Calculated properties

With r²SCAN+D3(BJ), we obtain for MoClI3 in P63mc a formation energy from the elements of -0.61 eV/atom.
With SevenNet-l3i5 (machine-learned potential), we obtain for ordered Sr₃Si₀.₅Ge₀.₅O in P4/mmm, no. 123 a formation energy from the elements of -1.36 eV/atom.
Calculations on AlB2-type tungsten diboride with DFT-r2SCAN (remark: doubtful: it includes the strain energy of another functional's geometry) yield a formation energy from the elements of -0.05 eV/atom.
With WC, we obtain for In2 Ru1 in P4/mmm, no. 123 (remark: doubtful: it includes the strain energy of another functional's geometry) a formation energy from the elements of -0.04 eV/atom.
Calculations on FrKMnF5 in Pmmm with DFT-r2SCAN yield a formation energy from the elements of -3.01 eV/atom.
Calculations on Cs1 Gd1 Te2 in P6₃/mmc, no. 194 with DFT-HSE06 (remark: doubtful: it includes the strain energy of another functional's geometry) yield a formation energy from the elements of -1.58 eV/atom.
Calculations on CsCdGaP2 in C2/m with DFT-r2SCAN yield a formation energy from the elements of -0.38 eV/atom.
With DFT-r2SCAN, we obtain for Cr1 Mn1 W2 in Fm3̄m, no. 225 a formation energy from the elements of 0.22 eV/atom.
Calculations on N1 Ru2 Zr1 in P4/nmm, no. 129 with DFT-PBEsol yield a formation energy from the elements of -0.69 eV/atom.
Calculations on Hf3 N1 Ta1 in Pm3̄m, no. 221 with TM yield a formation energy from the elements of -0.75 eV/atom.
With DFT-r2SCAN, we obtain for Ag2 Cu2 Ir2 Ni1 in P1, no. 1 (ordered P1 structure with 68% unlike-atom pairs) a formation energy from the elements of 0.33 eV/atom.
Calculations on Pb4 Te5 Zn1 in C2/m, no. 12 with DFT-HSE06 yield a formation energy from the elements of -0.40 eV/atom.